Formula	Symmetry	System	Method	Result
Cu2SnTe3	Cm	substitutional Cd impurity at the Cu site, 1 in 10	HSE06	DOS within ~0.4 eV of E_F 0.227 states/eV per atom
SrAl	Cmcm	neutral Al vacancy (10-fold site), 32-atom cell	PBEsol	DOS within ~0.4 eV of E_F 0.728 states/eV per atom
FeCo2Ga	Fm-3m	-	PBEsol	DOS within ~0.4 eV of E_F 0.486 states/eV per atom; spin polarization near E_F -7.69 %; max. atomic spin moment m_s 2.718 μB
PdNi3GeSi3	R3	substitutional Ag impurity at the Pd site, 1 in 4	PBEsol	DOS within ~0.4 eV of E_F 0.420 states/eV per atom
La2Ir4ZnGe3	P-4m2	substitutional Ga impurity at the Zn site, 1 in 4	HSE06	DOS within ~0.4 eV of E_F 0.444 states/eV per atom
Ti6PtSn2	P-62m	neutral Sn monovacancy, 27-atom cell	HSE06	DOS within ~0.4 eV of E_F 0.723 states/eV per atom
Ru2Co7Cu7	P3m1	substitutional Fe impurity at the Co site (site 6 of 7), 4.76% Fe	r2SCAN	DOS within ~0.4 eV of E_F 0.641 states/eV per atom; spin polarization near E_F -37.71 %; total magnetic moment per cell 39.18 μB; max. atomic spin moment m_s 3.074 μB
CaCu2Zn3	P6/mmm	substitutional Ta impurity at the Ca site, 1 in 6	HSE06	DOS within ~0.4 eV of E_F 0.346 states/eV per atom
NbCo4Pt	F-43m	neutral Pt-on-Co antisite, 24-atom cell	HSE06	DOS within ~0.4 eV of E_F 0.365 states/eV per atom; spin polarization near E_F -35.81 %; total magnetic moment per cell 26.55 μB; max. atomic spin moment m_s 2.148 μB
Ta6CN2	P-3m1	-	HSE06	DOS within ~0.4 eV of E_F 0.334 states/eV per atom
Ti6Al2N	Fm-3m	-	HSE06	DOS within ~0.4 eV of E_F 0.835 states/eV per atom
Ba2AgO3	Immm	Sb substituting for Ag, 1 in 5	PBEsol	DOS within ~0.4 eV of E_F 0.112 states/eV per atom
HfTi5N6	P4/mmm	neutral N monovacancy (site 3 of 4), 48-atom cell	HSE06	DOS within ~0.4 eV of E_F 0.337 states/eV per atom
Mg2Ag3PdZn2	Fmmm	-	HSE06	DOS within ~0.4 eV of E_F 0.271 states/eV per atom; max. Γ phonon freq. (computed cell) 264.3 cm^-1
rutile vanadium dioxide	-	substitutional Ti impurity at the vanadium site, 1 in 8	r2SCAN	DOS within ~0.4 eV of E_F 0.393 states/eV per atom; spin polarization near E_F 99.55 %; total magnetic moment per cell 7 μB; max. atomic spin moment m_s 1.149 μB
Hf3Pt2NiAl3	P31m	neutral Pt-on-Hf antisite, 27-atom cell	AM05	DOS within ~0.4 eV of E_F 0.480 states/eV per atom
A15 Mo3Al	-	substitutional Ru impurity at the Mo site, 1 in 24	HSE06	DOS within ~0.4 eV of E_F 0.397 states/eV per atom
Nb2AlC MAX phase	P63/mmc	substitutional Au impurity at the Nb site, 1 in 16	mBEEF	DOS within ~0.4 eV of E_F 0.371 states/eV per atom
WRhCo2	Amm2	neutral W-on-Rh antisite, 32-atom cell	HSE06	DOS within ~0.4 eV of E_F 0.398 states/eV per atom; spin polarization near E_F 5.00 %; total magnetic moment per cell 19.32 μB; max. atomic spin moment m_s 1.835 μB
Y2Co2Ga	C2/m	substitutional Ge impurity at the Ga site, 1 in 6	BEEF-vdW	DOS within ~0.4 eV of E_F 0.971 states/eV per atom; spin polarization near E_F -17.22 %; max. atomic spin moment m_s 0.589 μB
Ir2Pt	Cmcm	substitutional Zn impurity at the Pt site, 1 in 12	r²SCAN+rVV10	DOS within ~0.4 eV of E_F 1.066 states/eV per atom
Hf2Zr3C2N3	Cm	neutral Zr monovacancy (next to 3 C and 3 N), 30-atom cell	r²SCAN+SOC	DOS within ~0.4 eV of E_F 0.214 states/eV per atom
CaPdAl2Ge	Fmm2	-	HSE06	DOS within ~0.4 eV of E_F 0.188 states/eV per atom
Sr2Pt4Ga3Sb	P-4m2	-	SOGGA	DOS within ~0.4 eV of E_F 0.426 states/eV per atom
IrCo7	Fm-3m	neutral Co monovacancy (next to 12 Co), 32-atom cell	HSE06	DOS within ~0.4 eV of E_F 0.243 states/eV per atom; spin polarization near E_F -29.96 %; max. atomic spin moment m_s 2.169 μB
L12 TiPt3	Pm-3m	substitutional As impurity at the Pt site, 1 in 24	optB86b-vdW	DOS within ~0.4 eV of E_F 0.899 states/eV per atom
Pd9ZnBi2	P4/mmm	-	r2SCAN	DOS within ~0.4 eV of E_F 0.469 states/eV per atom
Ti2Mo6CN3	C2	-	r²SCAN+SOC	DOS within ~0.4 eV of E_F 0.446 states/eV per atom
TaWN	P4/nmm	-	LDA	DOS within ~0.4 eV of E_F 0.265 states/eV per atom
AlB2-type scandium diboride	-	-	HSE06	DOS within ~0.4 eV of E_F 0.226 states/eV per atom
Sc6Sn2O	Fm-3m	neutral Sc monovacancy, 36-atom cell	PBEsol	DOS within ~0.4 eV of E_F 1.103 states/eV per atom
Ru2AlSi	P4/mmm	substitutional Ir impurity at the Ru site, 1 in 16	LDA	DOS within ~0.4 eV of E_F 0.394 states/eV per atom